Simulation summary

Fe4PtPdNi2 (Cmmm)
functional: MACE-MPA-0 (machine-learned potential)
E_form: -0.08 eV atom⁻¹

Ge6Si3C (I-4m2)
functional: PBEsol
E_form: 0.25 eV atom⁻¹

tetragonal BaIn6Si2 (P4/mmm)
functional: AM05
remark: doubtful: it includes the strain energy of another functional's geometry
E_form: -0.09 eV atom⁻¹

Ba2ScBiO6 (R-3)
functional: TPSS
E_form: -2.52 eV atom⁻¹

monoclinic InNbS3 (P21/m)
functional: HSE06+D3(BJ)
remark: doubtful: it includes the strain energy of another functional's geometry
E_form: -0.90 eV atom⁻¹

monoclinic AlBGa4N4Sb2 (Cm)
functional: HSE06
remark: doubtful: it includes the strain energy of another functional's geometry
E_form: -0.05 eV atom⁻¹

tetragonal Co4Pt3 (I4/mmm)
functional: r2SCAN
E_form: -0.08 eV atom⁻¹

trigonal S7SeSn2Ta2 (P3m1)
functional: LDA
E_form: -0.77 eV atom⁻¹

tetragonal IrPt (I41/amd)
functional: r2SCAN
E_form: 0.07 eV atom⁻¹

monoclinic CoGe8NiPd2 (C2)
functional: AM05
remark: doubtful: it includes the strain energy of another functional's geometry
E_form: -0.25 eV atom⁻¹

RhCo (Pm-3m)
functional: vdW-DF-cx
remark: doubtful: it includes the strain energy of another functional's geometry
E_form: 0.22 eV atom⁻¹

trigonal FePt3Rh2 (P3m1)
functional: PBEsol
E_form: -0.03 eV atom⁻¹

rhombohedral CuNiSiSr (R3m)
functional: LDA
remark: doubtful: it includes the strain energy of another functional's geometry
E_form: -0.42 eV atom⁻¹

Sn4S6TeSe (Pm)
functional: vdW-DF2
remark: doubtful: it includes the strain energy of another functional's geometry
E_form: -0.19 eV atom⁻¹

tetragonal Nb3Se2 (I4/mmm)
functional: r2SCAN+D3(BJ)
E_form: -0.72 eV atom⁻¹

Ag2MoTe4 (I-42m)
functional: rev-vdW-DF2
E_form: 0.04 eV atom⁻¹

hexagonal ZnS (zinc monosulfide) (P63/mmc)
functional: MACE-MPA-0 (machine-learned potential)
remark: doubtful: it relaxed to a cell whose proportions differ from the given one's by over 8%
E_form: -0.57 eV atom⁻¹
experiment: ZnS (F-43m): formation enthalpy = -205.98 kJ/mol (298 K, more stable of two crystalline forms)

trigonal HfSe6SnZr (P3m1)
functional: TPSS
remark: doubtful: it includes the strain energy of another functional's geometry
E_form: -0.79 eV atom⁻¹

Ag2CuAl5 (Cmmm)
functional: PET-MAD-S 1.6 (machine-learned potential)
E_form: -0.03 eV atom⁻¹

orthorhombic Ge4NiPt (P21212)
functional: PBEsol
E_form: -0.29 eV atom⁻¹

orthorhombic Mo2Ni5Rh (Amm2)
functional: HSE06
remark: doubtful: it includes the strain energy of another functional's geometry
E_form: 0.06 eV atom⁻¹

rhombohedral Hg2Pb2S3Te (R3m)
functional: MS1
remark: doubtful: it includes the strain energy of another functional's geometry
E_form: -0.17 eV atom⁻¹

monoclinic Bi5O12V2 (C2/m), ferromagnetically ordered
functional: r2SCAN
E_form: -1.75 eV atom⁻¹

Ti3SeTe5 (P3m1)
functional: MACE-MPA-0 (machine-learned potential)
remark: doubtful: it includes the strain energy of another functional's geometry
E_form: -0.79 eV atom⁻¹